First-principles data

compound; space group; functional; E_mix (ref. HfTiO₄ and HfZrO₄, both I-4m2) [meV/atom]
ordered Hf₀.₅Zr₀.₂₅Ti₀.₂₅O₂; C222, no. 21; PBEsol+U; 5.807